Simulation summary

Q: What does hybrid DFT (HSE06) give for Mo-site Re (ReMo) (site 2 of 4) in a sheet of Mo4TiS8Se2 (1/8 substitution) (remark: doubtful)?
A: The net spin moment of the cell is 0.001 μB and the largest spin moment on one atom is 0.000 μB.

Task: estimate the PBEsol+U result for Ti-site P (PTi) in anatase (TiO2) (1/10 substitution) (remark: doubtful).
Answer: net spin moment of the cell 0.024 μB and largest spin moment on one atom 0.006 μB